InGaBN₃ [P6₃/m, No. 176] by DFT (LDA) (remark: doubtful: it includes the strain energy of another functional's geometry) => energy of mixing from InB2N3 and InGa2N3 in the P63/mcm structure -12.17 meV/atom